Q: What does DFT-r2SCAN give for Sr<sub>2</sub>Ti<sub>3</sub>O<sub>8</sub> (#59) (temperature: 300)?
A: The largest principal value of the lattice thermal conductivity tensor at 300 K calculated with the r²SCAN functional is 6.12 W m-1 K-1, the average LTC at 300 K excluding isotope scattering, from r2SCAN Boltzmann transport calculations is 4.52 W m-1 K-1, the proportion of heat-carrying phonon scattering due to four-phonon interactions in an r2SCAN BTE calculation at 300 K is 7.7 %, the r2SCAN BTE mean free path Λ<sub>50</sub> at 50% thermal conductivity accumulation at 300 K is 6.2 nm, the r2SCAN-BTE κ<sub>l</sub> ∥ a at 300 K is 3.32 W m-1 K-1 and the b-axis κ<sub>l</sub> at T = 300 K obtained by solving the BTE with the r²SCAN functional is 6.12 W m-1 K-1.

Q: What does DFT-r2SCAN give for Ag<sub>2</sub>ZnSiTe<sub>4</sub> (#82)?
A: The largest principal value of the lattice thermal conductivity tensor at 300 K calculated with the r²SCAN functional is 1.28 W m-1 K-1.

Task: estimate the DFT-r2SCAN result for β-lutetium disilicate.
Answer: largest principal value of the lattice thermal conductivity tensor at 300 K calculated with the r²SCAN functional 11.28 W m-1 K-1

Task: estimate the DFT-r2SCAN result for stannite-type Cu<sub>2</sub>ZnSiTe<sub>4</sub>.
Answer: largest principal value of the lattice thermal conductivity tensor at 300 K calculated with the r²SCAN functional 9.29 W m-1 K-1

Task: estimate the DFT-r2SCAN result for ZnGa<sub>2</sub>GeN<sub>4</sub> (#121).
Answer: largest principal value of the lattice thermal conductivity tensor at 300 K calculated with the r²SCAN functional 88.61 W m-1 K-1

Q: What does DFT-r2SCAN give for ordered Sc<sub>0.5</sub>Al<sub>0.5</sub>N (#33)?
A: The largest principal value of the lattice thermal conductivity tensor at 300 K calculated with the r²SCAN functional is 43.22 W m-1 K-1.

Task: estimate the DFT-r2SCAN result for CaTiGeO<sub>5</sub> (#15).
Answer: largest principal value of the lattice thermal conductivity tensor at 300 K calculated with the r²SCAN functional 3.00 W m-1 K-1

Q: What does DFT-r2SCAN give for SrZnOTe (P63mc)?
A: The largest principal value of the lattice thermal conductivity tensor at 300 K calculated with the r²SCAN functional is 5.89 W m-1 K-1.

Task: estimate the DFT-r2SCAN result for Al<sub>2</sub>WO<sub>6</sub> (#162).
Answer: largest principal value of the lattice thermal conductivity tensor at 300 K calculated with the r²SCAN functional 25.78 W m-1 K-1

Task: estimate the DFT-r2SCAN result for Ag2MgSiTe4 (I-42m).
Answer: largest principal value of the lattice thermal conductivity tensor at 300 K calculated with the r²SCAN functional 1.32 W m-1 K-1

Task: estimate the DFT-r2SCAN result for ZrGe<sub>2</sub>O<sub>6</sub> (#162).
Answer: largest principal value of the lattice thermal conductivity tensor at 300 K calculated with the r²SCAN functional 17.74 W m-1 K-1

Task: estimate the DFT-r2SCAN result for double perovskite Ba2ScTaO6 (Fm-3m).
Answer: largest principal value of the lattice thermal conductivity tensor at 300 K calculated with the r²SCAN functional 7.53 W m-1 K-1

Q: What does DFT-r2SCAN give for ordered Ga<sub>0.5</sub>Al<sub>0.5</sub>Sb (#160)?
A: The largest principal value of the lattice thermal conductivity tensor at 300 K calculated with the r²SCAN functional is 42.22 W m-1 K-1.

Task: estimate the DFT-r2SCAN result for Ca<sub>5</sub>Si<sub>2</sub>N<sub>6</sub> (#12).
Answer: largest principal value of the lattice thermal conductivity tensor at 300 K calculated with the r²SCAN functional 2.38 W m-1 K-1

Q: What does DFT-r2SCAN give for YBi(AsO<sub>4</sub>)<sub>2</sub> (#119)?
A: The largest principal value of the lattice thermal conductivity tensor at 300 K calculated with the r²SCAN functional is 6.75 W m-1 K-1.

Q: What does DFT-r2SCAN give for Ca<sub>3</sub>SiO<sub>5</sub> (C3S) (#186)?
A: The largest principal value of the lattice thermal conductivity tensor at 300 K calculated with the r²SCAN functional is 3.58 W m-1 K-1.

Task: estimate the DFT-r2SCAN result for double perovskite tricalcium tellurate.
Answer: largest principal value of the lattice thermal conductivity tensor at 300 K calculated with the r²SCAN functional 3.43 W m-1 K-1

Task: estimate the DFT-r2SCAN result for CaAl2O4 (P21/m).
Answer: largest principal value of the lattice thermal conductivity tensor at 300 K calculated with the r²SCAN functional 21.61 W m-1 K-1

Task: estimate the DFT-r2SCAN result for BaTiSi3O9 (P-6c2).
Answer: largest principal value of the lattice thermal conductivity tensor at 300 K calculated with the r²SCAN functional 4.42 W m-1 K-1

Task: estimate the DFT-r2SCAN result for InGa2AlO6 (C2/c).
Answer: largest principal value of the lattice thermal conductivity tensor at 300 K calculated with the r²SCAN functional 16.79 W m-1 K-1

Q: What does DFT-r2SCAN give for MgZn<sub>2</sub>Te<sub>3</sub> (#9)?
A: The largest principal value of the lattice thermal conductivity tensor at 300 K calculated with the r²SCAN functional is 12.77 W m-1 K-1.

Task: estimate the DFT-r2SCAN result for Y<sub>3</sub>ScO<sub>6</sub> (#206).
Answer: largest principal value of the lattice thermal conductivity tensor at 300 K calculated with the r²SCAN functional 8.89 W m-1 K-1

Q: What does DFT-r2SCAN give for 2H-copper aluminum dioxide (#194)?
A: The largest principal value of the lattice thermal conductivity tensor at 300 K calculated with the r²SCAN functional is 78.49 W m-1 K-1.

Q: What does DFT-r2SCAN give for orthorhombic yttrium monoaluminate?
A: The largest principal value of the lattice thermal conductivity tensor at 300 K calculated with the r²SCAN functional is 12.25 W m-1 K-1.